orthorhombic WTi2Hf3 [Cmmm, #65] by WC → V/N 18.8 Å³ per atom